According to PBEsol+D3(BJ), the (100) surface plane of AlGa2N2P [Imm2, no. 44] (5.1 Å thick film) has an electron affinity of 4.2 eV.